Simulation summary

compound; system; theory; remark; result
amorphous In-Ga oxide (In:Ga = 1:1); "O atom (bonded to 2 In and 1 Ga; 3.90 Å from the defect) at an O vacancy (charge +2; the missing O was bonded to 1 In and 2 Ga; nearest metals Ga at 1.7 Å, Ga at 1.8 Å, In at 2.1 Å, Ga at 3.0 Å and Ga at 3.2 Å)"; r2SCAN; "such values missed their lab check; a learned potential made the glass"; "¹⁷O quadrupolar coupling constant C_Q 4.88 MHz; asymmetry η_Q of the quadrupole coupling tensor 0.61"
non-crystalline InGaZnO₄ formed by cooling at 3 kelvin per picosecond; O atom (bonded to 1 Ga and 3 Zn at 1.81 to 2.09 Å), no defects, quench #2; r²SCAN with semicore states; "such values missed their lab check; a learned potential made the glass; the sign means little, as η is near 1"; ¹⁷O quadrupolar coupling constant C_Q -3.19 MHz
amorphous In-Ga-Zn-O (In:Ga:Zn = 1:3:2); "O atom (bonded to 2 In and 1 Ga; to 2 In, 1 Ga and 1 Zn without the defect; 3.18 Å from the defect) at interstitial H (charge -1; as a hydroxyl; nearest metals Ga at 2.5 Å, Zn at 2.5 Å, Ga at 2.6 Å, In at 3.0 Å and Zn at 3.4 Å)"; HSE06 on r²SCAN geometries; "such values missed their lab check; a learned potential made the glass; metals trap two of the electrons, and in HSE06 such forms are almost never as stable as charge +1"; ¹⁷O quadrupolar coupling constant C_Q 5.40 MHz
amorphous In-Ga-Zn-O (In:Ga:Zn = 4:1:1); "O atom (bonded to 4 In; 2.69 Å from the defect) at an O vacancy (charge +2; the missing O was bonded to 4 In; nearest metals In at 2.3 Å, In at 2.3 Å, In at 2.5 Å, In at 2.6 Å and Ga at 3.7 Å)"; LAK on r²SCAN geometries; "such values missed their lab check; a learned potential made the glass"; ¹⁷O quadrupolar coupling constant C_Q 3.85 MHz
amorphous In-Ga-Zn-O (In:Ga:Zn = 1:1:2); "O atom (bonded to 1 In and 3 Zn; to 1 In and 2 Zn without the defect; 2.41 Å from the defect) at interstitial H (charge -1; as H on metal; nearest metals In at 1.8 Å, In at 2.0 Å, In at 2.9 Å, Zn at 3.0 Å and Zn at 3.0 Å)"; r2SCAN; "such values missed their lab check; a learned potential made the glass; usually not the lowest form at this charge; includes a lasting rearrangement of the glass; the sign means little, as η is near 1"; "¹⁷O quadrupolar coupling constant C_Q 3.04 MHz; asymmetry η_Q of the quadrupole coupling tensor 0.93"
amorphous In-Zn oxide (In:Zn = 1:1); "O atom (bonded to 3 In and 1 Zn; 2.51 Å from the defect) at interstitial H (charge -1; as H on metal; nearest metals Zn at 1.7 Å, In at 1.8 Å, Zn at 2.7 Å, Zn at 2.8 Å and Zn at 2.8 Å)"; r2SCAN; "such values missed their lab check; a learned potential made the glass; usually not the lowest form at this charge"; "¹⁷O quadrupolar coupling constant C_Q -1.54 MHz; asymmetry η_Q of the quadrupole coupling tensor 0.70"
amorphous In-Ga-Zn-O (In:Ga:Zn = 3:1:2); O atom (bonded to 2 In, 1 Ga and 1 Zn at 1.92 to 2.31 Å), no defects, quench #4; HSE06 on r²SCAN geometries; "such values missed their lab check; a learned potential made the glass; the sign means little, as η is near 1"; ¹⁷O quadrupolar coupling constant C_Q 2.70 MHz
amorphous In-Ga-Zn-O (In:Ga:Zn = 4:2:3); O atom (bonded to 2 In and 2 Zn at 2.02 to 2.21 Å), no defects, quench #3; r2SCAN; "such values missed their lab check; a learned potential made the glass"; "¹⁷O quadrupolar coupling constant C_Q 1.58 MHz; asymmetry η_Q of the quadrupole coupling tensor 0.62"
glassy Ga₂O₃; "O atom (bonded to 3 Ga; 3.29 Å from the defect) at an O vacancy holding one H (charge +1; as H on metal; the missing O was bonded to 3 Ga; nearest metals Ga at 1.8 Å, Ga at 1.9 Å, Ga at 2.4 Å, Ga at 3.3 Å and Ga at 3.6 Å)"; r2SCAN; "such values missed their lab check; a learned potential made the glass"; "¹⁷O quadrupolar coupling constant C_Q 5.53 MHz; asymmetry η_Q of the quadrupole coupling tensor 0.29"